Crystal & Space group & Method & Energy relative to the Immm structure [meV/atom] \\
\hline
LaO$_2$ & C2/m & r²SCAN & -79.51 \\